DFT results

| formula | symmetry | case | functional | remark | result | measured |
|---|---|---|---|---|---|---|
| GaPO4 | I-4, no. 82 | (100)-oriented surface, 4.9 Å film | PW91 | - | electron affinity 5.20 eV | - |
| SnGeSeS | - | sheet | DFT-LDA | - | electron affinity 4.24 eV | - |
| Cu2InGaO4 | C2/m | neutral Ga vacancy, 32-atom cell | r²SCAN | - | mean radial shift ⟨Δr⟩ of the defect's first neighbours (negative if inward) 0.344 Å; maximum host-atom displacement Δr_max 0.391 Å | - |
| NbSiC2 | P3m1, no. 156 | vanadium incorporated on the niobium sublattice (site 2 of 3), 1 in 9 | GGA-PBEsol | - | mean density of states in a window of roughly ±0.4 eV centred on EF 0.370 states/eV per atom | - |
| BeGeAs2 | R3m | (11-20) surface, 5.7 Å film | GGA-PBEsol | - | average nearest-neighbor distance 2.279 Å; film thickness (nucleus to nucleus) 4.277 Å; shortest interatomic distance 2.187 Å | - |
| ordered Ga0.25Al0.75As | Amm2, no. 38 | neutral antisite aluminum on the gallium sublattice, 64-atom cell, from the pure elements | r²SCAN+D3(BJ) | doubtful: it includes the strain energy of another functional's geometry | energy of formation -0.34 eV | - |
| NbSrO3 | R-3m, no. 166 | - | r²SCAN | - | mean density of states in a window of roughly ±0.4 eV centred on EF 0.240 states/eV per atom | - |
| zinc-blende CdS | F-43m | (110) surface, 18.7 Å film | PBE+D3 | - | ionization potential (IP) 6.01 eV | CdS (phase not stated): ionisation energy = 6.7 eV (single crystal, (110) face, 1x1 surface) |
| hexagonal SnPt | - | neutral interstitial oxygen atom, 32-atom cell | GGA-PBE | - | mean density of states in a window of roughly ±0.4 eV centred on EF 0.377 states/eV per atom | - |
| In2GaAlSb4 | Cm | - | SevenNet-l3i5+D3(BJ) (machine-learned potential) | - | heat of formation -0.06 eV atom⁻¹ | - |
| ordered GeS0.5Se0.25Te0.25 | Pm, no. 6 | bismuth incorporated on the tellurium sublattice, 1 in 4 | r²SCAN+rVV10 | - | a 4.504 Å; lattice parameter b 3.782 Å; c lattice constant 11.15 Å; average distance from the dopant site to its 3 nearest neighbors 2.790 Å; relative variation of the volume per atom 0.296 % | - |
| ZrHf2S6 | C2/m, no. 12 | two-dimensional structure, 1 layer | PBE+D3(BJ) | - | heat of formation -1.59 eV atom⁻¹ | - |